Simulation summary

We ran DFT (r2SCAN) on the (001) surface plane of CSiV3 (No. 62) (5.6 Å film) and found that its calculated Eg is 0.0 eV.